Computed values

When the reaction O-HfBr3* + H2O + H2O → O-HfBr2(OH)* + HBr + H2O (co-reactant's ligand exchange; following O-H* + HfBr4 → O-HfBr3* + HBr; the grafted Hf is bonded to one O and one OH of the surface) on α-cristobalite SiO2(101) surface with a single-silanol density of 4.9 nm⁻² (lateral cell area of 1.63 nm²) is calculated with r2SCAN+rVV10 (remark: the saddle covers only part of the step), the minimum possible magnitude of the imaginary frequency at the saddle point is 28 1/cm.